DFT results

crystal	case	functional	remark	result
amorphous SiO2 with 4.1 OH/nm²	reaction O-H* + SiMe3(NC4H8) → O-SiMe2(NC4H8)* + CH4 (first ligand exchange), 1.45 nm² cell	RPBE//r²SCAN+rVV10	not checked against measurements; one patch of a glass that a learned potential made; the reference surface relaxed to a lower form	pre-reaction adsorption energy, negative when bound -0.12 eV; energy of the separated products relative to the separated reactants -1.22 eV; reaction energy at the most stable site found, from separated reactants to separated products -1.23 eV; reaction energy ΔE, separated reactants → adsorbed products (before desorption) -1.04 eV; desorption energy of the gaseous product -0.17 eV
Si0.5Ge0.5(100)-(2×1), with one F on each dimer atom	etch step (*Si)2SiF2 + HF(g) → (*Si)SiF3 + *SiH (HF breaking the Si-Si back bond; once the site has reacted with 1 F2), at the Si that starts bonded to F at 1.59, F at 1.59, Si at 2.33 and Si at 2.34 Å, whose 2.34 Å bond breaks, 1.22 nm² cell	r²SCAN+rVV10	not checked against measurements; one random arrangement of the alloy	initial-state adsorption energy E_ad (negative for binding) -0.54 eV; ΔE_rxn from isolated reactants to product -1.31 eV
(111) surface of germanium with every outermost atom terminated by a single chlorine atom	etch step (*Ge)3GeCl + HF(g) → (*Ge)3GeF + HCl(g) (HF replacing Cl), 1.25 nm² cell	rev-vdW-DF2//r²SCAN+rVV10	not checked against measurements	initial-state adsorption energy E_ad (negative for binding) -0.13 eV; ΔE_rxn with reactants and products at infinite separation 0.38 eV; energy of the adsorbed products relative to the separated reactants 0.17 eV; desorption energy of the gas-phase product 0.22 eV
adsorbate-free rutile-type TiO2(110)	etch step *TiBr + HBr(g) → *TiBr-Br + H (on 1 O) (HBr splitting its H-Br bond; once the site has reacted with 1 HBr), 1.15 nm² cell	RPBE//r²SCAN+rVV10	not checked against measurements; sensitive to the slab's thickness	binding energy of the reactant on the surface before reaction (negative if bound) 0.25 eV
clean GaN(11-20)	reaction In(CH3)3(g) → In(CH3)2* + CH3* (dissociative adsorption; In(CH3)2 goes to the N atom and CH3 to the Ga atom) at two bonded surface atoms (bare Ga and bare N), 1.14 nm² cell	rev-vdW-DF2//r²SCAN+rVV10	not checked against measurements	pre-reaction adsorption energy, negative when bound -1.61 eV; energy of reaction, from isolated reactants to product -1.87 eV
Si(111), with one H on each top Si atom	reaction Si-H* + ZrCl4 → Si-ZrCl3* + HCl (ligand exchange on a hydrogen-ended surface), 1.15 nm² cell	rev-vdW-DF2//r²SCAN+rVV10	not checked against measurements	reactant E_ad (negative for exothermic adsorption) -0.40 eV; reaction energy with reactants and products at infinite separation 1.34 eV; ΔE (separated reactants → adsorbed products, before desorption) 1.19 eV; desorption energy of the gas-phase product 0.15 eV
amorphous Ta2O5 with a surface OH density of 4.7 nm⁻²	reaction O-H* + HfCp(NMe2)3 → O-Hf(C5H5)(NMe2)2* + HNMe2 (first ligand exchange), 1.27 nm² cell	r²SCAN+rVV10	not checked against measurements; one patch of a glass that a learned potential made	reactant E_ad (negative for exothermic adsorption) -1.54 eV; reaction energy with reactants and products at infinite separation -1.81 eV; reaction energy from separated reactants to separated products at the most favorable site found -1.98 eV; ΔE (separated reactants → adsorbed products, before desorption) -2.80 eV; desorption energy of the gas-phase product 1.00 eV
bare tetragonal SrTiO3(001), SrO-ended	etch step CH2F2(g) → CH2F (on 1 O and 1 Sr) + F (on 2 Sr) (CH2F2 breaking its C-F bond), 1.21 nm² cell	r²SCAN+rVV10	not checked against measurements	binding energy of the reactant on the surface before reaction (negative if bound) -0.56 eV; reaction energy referenced to the separated reactants -2.37 eV
H-covered 4H-SiC(11-20)	reaction CH3(g) + H* → CH4(g) (abstraction by a radical) at a surface Si atom, 1.07 nm² cell	HSE06-D3(BJ)//r²SCAN+rVV10	not checked against measurements	pre-reaction adsorption energy, negative when bound -0.17 eV; energy of the separated products relative to the separated reactants -0.81 eV; reaction energy ΔE, separated reactants → adsorbed products (before desorption) -0.98 eV; desorption energy of the gaseous product 0.17 eV
hydroxylated monoclinic HfO2(-111) with 2.3×10¹⁴ cm⁻² terminal and 2.3×10¹⁴ cm⁻² bridging OH groups	reaction (O)2Hf(NMe2)2* + H2O → (O)2Hf(NMe2)(OH)* + HNMe2 (co-reactant's ligand exchange; following O-H* + Hf(NMe2)4 → O-Hf(NMe2)3* + HNMe2 and then O-H* + O-Hf(NMe2)3* → (O)2Hf(NMe2)2* + HNMe2; the grafted Hf is bonded to four O of the surface), 1.31 nm² cell	ωB97M-V//r²SCAN+rVV10	not checked against measurements	pre-reaction adsorption energy, negative when bound -1.53 eV; energy of the separated products relative to the separated reactants -0.48 eV; reaction energy ΔE, separated reactants → adsorbed products (before desorption) -1.78 eV; desorption energy of the gaseous product 1.30 eV
bare α-Al2O3(0001)	reaction H2S → SH* + H* (dissociative adsorption), 1.37 nm² cell	RPBE//r²SCAN+rVV10	not checked against measurements	pre-reaction adsorption energy, negative when bound -0.51 eV; energy of reaction, from isolated reactants to product -0.99 eV; reaction energy ΔE, separated reactants → product, at the most favorable site found -1.19 eV
YF3(010) facet	ligand transfer F* + BCl3 → Cl* + BFCl2, which hands Cl to a top Y atom (originally bonded to 8 F), 1.66 nm² cell	ωB97M-V//r²SCAN+rVV10	not checked against measurements	binding energy of the reactant on the surface before reaction (negative if bound) -1.01 eV; ΔE (separated reactants → separated products) -0.53 eV; reaction energy before product desorption, relative to the separated reactants -0.87 eV; product desorption energy 0.34 eV